Simulation summary

compound, case, functional, remark, result
amorphous Al2O3 with a surface OH density of 7.2 nm⁻², "band of the antisymmetric deformation of CH3 bonded to Si (6 modes per cell) at the reacting site after the step O-H* + SiMe3(NMe2) → O-SiMe3* + HNMe2, 1.1 nm² per periodic cell", DFT-PBEsol, "not checked against measurements; one small patch, and a learned potential made the glass; the product may have lower forms; rough, from few k-points", sum of the two in-plane components of the infrared intensity per cell 10 km/mol
otherwise hydrogen-covered silicon (110) face, "band of the bend of SiH bonded to three Si (4 modes per cell) at the reacting site after the step SiH2Cl* → SiH* + HCl(g) (at two bonded surface atoms (Si-SiH2Cl and Si-H)), 1.3 nm² per periodic cell", rev-vdW-DF2, not checked against measurements; the product may have lower forms, IIR per cell (E ⊥ surface) 1.4 km/mol
(101) surface of α-cristobalite SiO2 with 4.9 Q³ silanols/nm², "band of the bend of OH bonded to Si (one mode per cell) at the reacting site after the step O-H* + RuCp2 → O-Ru(C5H5)* + CpH, 1.6 nm² per periodic cell", r2SCAN+rVV10, not checked against measurements; the product may have lower forms, IIR per cell (E ⊥ surface) 38 km/mol
β-Si3N4(0001) with 6.0 NH2 and 6.0 NH per nm², "band of the bend of NH bonded to two Si (2 modes per cell) at the reacting site after the step N-H* + SiH3(NiPr2) → N-SiH3* + HNiPr2, 1.5 nm² cell", r2SCAN+rVV10, not checked against measurements; the product may have lower forms, IIR per cell (E ⊥ surface) 92 km/mol
"hydroxylated monoclinic HfO2(-111), with 2.3 terminal OH and 2.3 bridging OH per nm²", "band of the Hf-O stretch of O bonded to Hf and Si (mixed with the skeletal bend at Si bonded to three C and O; one mode per cell) at the reacting site after the step O-H* + SiMe3Cl → O-SiMe3* + HCl, 1.3 nm² cell", rev-vdW-DF2, "not checked against measurements; the product may have lower forms; less sure, as it couples to atoms that were held", IIR per cell (E ⊥ surface) 7.1 km/mol
AlN(0001) covered by 3/4 ML NH2 + 1/4 ML NH3 at Al atop sites, "band of the scissor of NH2 bonded to Al (the lower in wavenumber of 2 such; 6 modes per cell), 1.0 nm² per periodic cell", DFT-PBEsol, not checked against measurements; the slab has an unscreened polarization field, IIR per cell (E ⊥ surface) 74 km/mol
otherwise hydrogen-saturated 2×1 germanium (001) surface, "band of the antisymmetric deformation of GeH3 bonded to Ge (2 modes per cell) at the reacting site before the step GeH3* → GeH* + H2(g) (at the two atoms of one dimer (Ge-GeH3 and Ge-H)), 2.6 nm² per periodic cell", DFT-PBEsol, not checked against measurements, IIR per cell (E ⊥ surface) 0.3 km/mol